Calculated properties

Within BEEF-vdW, Ba2SrLa4O9 in R3 is found to have a ΔH_mix relative to Ba3La4O9 (R3) and Sr3La4O9 (R3) of -2.042 meV/atom.
BaSr2La4O9 in R3 was studied in HSE06 (remark: doubtful: it includes the strain energy of another functional's geometry), where its ΔH_mix relative to Ba3La4O9 (R3) and Sr3La4O9 (R3) equals -0.672 meV/atom.